Simulation summary

| compound | symmetry | case | method | remark | result |
|---|---|---|---|---|---|
| wurtzite GaN | P63mc | W_i, net magnetization 0 μB (q = +4), 1 μB (q = +3), metastable geometry for q = +3 | HSE06 | - | mass-weighted displacement ΔQ between charge states +4 and +3 3.38 amu^½ Å; maximum atomic displacement between charge states +4 and +3 0.17 Å |
| alpha-quartz SiO2 | - | Te_O, net magnetization 1 μB (q = +1), 0 μB (q = 0) | r²SCAN | - | mass-weighted displacement ΔQ between charge states +1 and 0 2.06 amu^½ Å; maximum atomic displacement between charge states +1 and 0 0.16 Å |
| zinc-blende Si0.5Ge0.5 | F-43m | Nb_Si, chemically ordered alloy, total spin moment of 0 μ_B in the +1 charge state and 1 μ_B in the 0 charge state | DD-r²SCAN | - | mass-weighted displacement ΔQ between charge states +1 and 0 10.71 amu^½ Å; maximum atomic displacement between charge states +1 and 0 0.86 Å |
| diamond cubic Si | Fd-3m | Se on Si's site next to interstitial H, net spin 0 μB at charge +1 and 1 μB at charge 0 | DD-r²SCAN | depends on the cell's size | mass-weighted displacement ΔQ between charge states +1 and 0 0.72 amu^½ Å; maximum atomic displacement between charge states +1 and 0 0.05 Å |